DFT results

Crystal & Space group & Case & Functional & Remark & Result \\
\hline
orthorhombic Hf2NbVO8 & No. 35 & ε_[100] = -3%, uniaxial & PET-OMat-S (machine-learned potential) & - & strain energy 13.73 meV atom⁻¹; σ_uniaxial (tensile > 0) -11.99 GPa \\
L10 PtMn & - & sheared by +4.5% between the [100] and [001] axes & PET-OMat-S (machine-learned potential) & - & strain energy 8.527 meV atom⁻¹; τ 4.036 GPa \\
orthorhombic In3Sb & No. 25 & (100) biaxial strain, ε = -1.2% & PET-OMAD-S (machine-learned potential) & doubtful: it relaxed to a cell whose proportions differ from the given one's by over 8% & strain energy 0.978 meV atom⁻¹; average in-plane stress (tensile positive) -0.505 GPa \\
4H-ZnS & P63mc & +3.6% biaxial strain in the (0001) plane & LDA & - & strain energy 23.66 meV atom⁻¹; average in-plane stress (tensile positive) 5.285 GPa \\
trigonal HfSnS4 & No. 164 & (0001) biaxial strain, ε = +1.6% & optB88-vdW & - & strain energy 5.499 meV atom⁻¹; average in-plane stress (tensile positive) 2.338 GPa \\
InCu7O4 & C2/m & -1% biaxial strain in the (001) plane & MACE-MPA-0 (machine-learned potential) & - & strain energy 0.438 meV atom⁻¹; average in-plane stress (tensile positive) -0.475 GPa \\
tetragonal Cu2TlInSe4 & No. 82 & ε_[001] = -1.2%, uniaxial & PET-OMAD-S (machine-learned potential) & - & strain energy 0.338 meV atom⁻¹; σ_uniaxial (tensile > 0) -0.349 GPa \\
monoclinic ordered Hf0.5Zr0.5O2 & No. 7 & (001) biaxial strain, ε = -0.5% & PET-OMAD-S+D3(BJ) (machine-learned potential) & - & strain energy 0.815 meV atom⁻¹; average in-plane stress (tensile positive) -2.413 GPa \\
tetragonal CrNbO4 & No. 119 & (001) biaxial strain, ε = +3% & r2SCAN & doubtful & strain energy 26.04 meV atom⁻¹ \\
orthorhombic CoB & No. 62 & (001) biaxial strain, ε = -0.75% & PBEsol & - & strain energy 1.436 meV atom⁻¹; average in-plane stress (tensile positive) -4.163 GPa \\
monoclinic SnSSe & No. 8 & (100) biaxial strain, ε = +2.4% & PBE+D3(BJ) & - & strain energy 5.760 meV atom⁻¹; average in-plane stress (tensile positive) 1.522 GPa \\
SrPbZrTiO6 & Pmm2 & -1.5% uniaxial strain along [001] & PET-MAD-S 1.6 (machine-learned potential) & - & strain energy 0.986 meV atom⁻¹; σ_uniaxial (tensile > 0) -1.704 GPa \\
rhombohedral WNb2Mo3Co7 & No. 160 & (11-20) biaxial strain, ε = +0.75% & MACE-MPA-0 (machine-learned potential) & - & strain energy 1.706 meV atom⁻¹; average in-plane stress (tensile positive) 2.745 GPa \\
monoclinic Cu7Zn & No. 10 & (001) biaxial strain, ε = +0.8% & PBE+D3(BJ) & doubtful: it includes the strain energy of another functional's geometry & strain energy 6.720 meV atom⁻¹ \\
Sn2S3Se & Imm2 & +1.5% biaxial strain in the (001) plane, other dimensions held & PET-OMat-S (machine-learned potential) & - & strain energy 2.793 meV atom⁻¹; average in-plane stress (tensile positive) 1.131 GPa \\
CuAu-I ordered InGaAs2 & P-4m2 & +0.75% biaxial strain in the (001) plane & SevenNet-l3i5 (machine-learned potential) & - & strain energy 0.722 meV atom⁻¹; average in-plane stress (tensile positive) 0.575 GPa \\
monoclinic CoPtNi2Si4 & No. 6 & uniaxial strain ∥ [100]: +1.6%, transverse dimensions constant & GFN1-xTB (tight binding) & doubtful: it relaxed to a cell whose proportions differ from the given one's by over 8% & strain energy 2.207 meV atom⁻¹; σ_uniaxial (tensile > 0) 3.180 GPa \\
Y3Sc2InN6 & Cm & +1.5% shear strain between [100] and [010] & PBEsol & - & strain energy 0.966 meV atom⁻¹; τ 1.582 GPa \\
monoclinic ordered Ga0.75Al0.25N & No. 8 & uniaxial strain ∥ [001]: +2.4%, transverse dimensions constant & PET-OMAD-S (machine-learned potential) & - & strain energy 6.657 meV atom⁻¹; σ_uniaxial (tensile > 0) 7.794 GPa \\
rhombohedral CdZnSnGeO6 & No. 146 & sheared by +5.4% between the [0001] and [1-100] axes & SevenNet-l3i5 (machine-learned potential) & - & strain energy 2.286 meV atom⁻¹; τ 1.145 GPa \\
tetragonal MnFeNi6 & No. 123 & (001) biaxial strain, ε = +1.2% & MEAM (force field) & - & strain energy 2.152 meV atom⁻¹; average in-plane stress (tensile positive) 2.524 GPa \\
monoclinic ordered Hf0.25Ti0.75N & No. 12 & ε_biax = -3% in the (100) plane, all other strains zero & PET-OMAD-S (machine-learned potential) & - & strain energy 33.76 meV atom⁻¹; average in-plane stress (tensile positive) -20.00 GPa \\
In3GaSe3S & P3m1 & +3% biaxial strain in the (0001) plane, other dimensions held & LDA & - & strain energy 14.17 meV atom⁻¹; average in-plane stress (tensile positive) 2.672 GPa \\
rhombohedral ordered AlP0.5As0.5 & No. 160 & ε_biax = +1.5% in the (0001) plane, all other strains zero & GFN1-xTB (tight binding) & - & strain energy 4.832 meV atom⁻¹; average in-plane stress (tensile positive) 2.319 GPa \\
cubic ZrI4 & No. 215 & (001) biaxial strain, ε = -2% & rev-vdW-DF2 & - & strain energy 1.675 meV atom⁻¹; average in-plane stress (tensile positive) -0.298 GPa \\
AuCuSn8 & C222 & +1.6% uniaxial strain along [010] & SevenNet-0 (machine-learned potential) & - & strain energy 0.563 meV atom⁻¹; σ_uniaxial (tensile > 0) 0.460 GPa \\
monoclinic HfTi3Si2Ge2 & No. 6 & ε_[100] = -2%, uniaxial & PET-OMAD-S (machine-learned potential) & - & strain energy 4.811 meV atom⁻¹; σ_uniaxial (tensile > 0) -5.011 GPa \\
27R-SiC & - & (0001) biaxial strain, ε = +3% & PET-MAD-S 1.6 (machine-learned potential) & - & strain energy 30.33 meV atom⁻¹; average in-plane stress (tensile positive) 14.93 GPa \\
rhombohedral Hg2Zn5S6Se & No. 160 & (0001) biaxial strain, ε = -1.5% & Stillinger-Weber (force field) & - & strain energy 3.305 meV atom⁻¹; average in-plane stress (tensile positive) -1.558 GPa \\
rock-salt LaAs & - & ε_[111] = -0.5%, uniaxial & PBEsol & - & strain energy 0.173 meV atom⁻¹; σ_uniaxial (tensile > 0) -0.374 GPa \\
GeSSe & - & isolated sheet, under an in-plane biaxial strain of -1.5% & PET-OMat-S (machine-learned potential) & - & strain energy 4.714 meV atom⁻¹; mean in-plane 2D stress (positive = tensile) -1.444 N/m \\
tetragonal Mg4CuO5 & No. 139 & (001) biaxial strain, ε = -2% & PET-OMat-S (machine-learned potential) & - & strain energy 6.213 meV atom⁻¹; average in-plane stress (tensile positive) -5.304 GPa \\